Simulation summary

| crystal | space group | system | theory | remark | result |
|---|---|---|---|---|---|
| cubic zirconium(IV) nitride | - | - | r²SCAN | - | heat of formation -1.7 eV/atom |
| tetragonal Pd₂Au₃ | P4/mmm | - | r²SCAN | - | volume 17 Å³/atom |
| monoclinic LaMnHfO₅ | Cc | - | r²SCAN+U | - | calculated density 7.66 g/cc; energy relative to competing phases 100 meV atom⁻¹ |
| TaVS6 | Pm | (101) surface | r²SCAN | - | γ_surf 0.1 J m⁻² |
| chalcopyrite BeSiAs₂ | - | - | diffusion Monte Carlo on cohesion (with LDA's fixed nodes, against r²SCAN) | - | change in cohesive energy on going from DFT to diffusion QMC -0.09 eV/atom |
| triclinic NbWCo₂ | P1̄ | - | r²SCAN | the magnetic order is undecided | maximum local magnetic moment 1.98 Bohr magnetons; saturation magnetization 0.75 T; modulus of the electron spin polarization P(EF) 21 %; min(E_non-FM) − EFM 0.0 meV per magnetic atom |
| orthorhombic Y₂Rh₂IrAuHg₂ | Pmmm | - | r²SCAN+rVV10 | - | energy relative to competing phases 70 meV atom⁻¹; electronic DOS g(EF) 0.20 per eV per atom |
| monoclinic Sr₂Zn₂SiN₄ | P2₁/c | - | r²SCAN | - | volume 15 Å³/atom |
| V2SiO5 | Fddd | - | r²SCAN+U | - | bulk modulus 200 GPa |
| triclinic AgFeO(SeO₃) | P1̄ | - | r²SCAN+U+rVV10 | - | maximum local magnetic moment 3.92 Bohr magnetons; saturation magnetization 0.00 T |
| cubic TaFe₂Rh | F4̄3m | - | r²SCAN | - | heat of formation -0.2 eV/atom |
| murdochite-type PbCu₆O₈ | - | - | r²SCAN+U+rVV10 | - | maximum local magnetic moment 0.62 Bohr magnetons; saturation magnetization 0.00 T; min(E_non-FM) − EFM -53 meV per magnetic atom |
| monoclinic Gd₂Zn₂O₅ | C2/m | - | r²SCAN | the magnetic order is undecided | magnetization M 0.0 μB per atom |
| monoclinic Pb₅SnO₈ | P2/m | - | r²SCAN+rVV10 | - | elastic shear modulus 30 GPa; tensile modulus 76 GPa |
| InAlTeSe | R3m | - | G0W0@r²SCAN (with r²SCAN's spin-orbit coupling added) | - | minimum vertical band gap from one-shot GW with spin-orbit coupling 1.04 eV; calculated difference between the direct and fundamental band gaps (G0W0+SOC) 0.00 eV |
| HfRu2Se6 | C2/m | - | r²SCAN+rVV10 | - | heat of formation -0.7 eV/atom |
| tetragonal PdTiO₄(100) slab | I4₁md | - | r²SCAN | - | IP 7.6 eV |
| Sc4AlN5 | Cmc21 | - | r²SCAN | - | magnetization M 0.0 μB per atom |
| hexagonal YHg₂(101̄2) slab | P6/mmm | - | r²SCAN | - | work function Φ 3.3 eV |
| monoclinic Pt₃Ge₅ | P2₁/c | spin polarization neglected | r²SCAN | - | heat of formation -0.4 eV/atom |
| tetragonal ScHfPt₆ | P4/mmm | - | r²SCAN | - | heat of formation -1.2 eV/atom |
| tetragonal MgScSbO₅ | P4₂/mmc | - | r²SCAN+rVV10 | - | heat of formation -2.4 eV/atom |
| trigonal V₂C₁₈SbTe₃ | P3̄m1 | - | r²SCAN | the magnetic order is undecided | maximum local magnetic moment 1.62 Bohr magnetons; saturation magnetization 0.07 T; modulus of the electron spin polarization P(EF) 61 %; min(E_non-FM) − EFM 0.0 meV per magnetic atom |
| orthorhombic BaSb₂Te₄(101) slab | Pnma | - | r²SCAN | - | IP 5.0 eV |